Calculated properties

According to PBEsol, cubic indium(III) phosphide [F-43m] (ε<sub>biax</sub> = +2% in the (110) plane, all other strains zero) has an energy relative to the unstrained cell of 9.602 meV/atom and a mean in-plane stress, positive in tension of 2.900 GPa.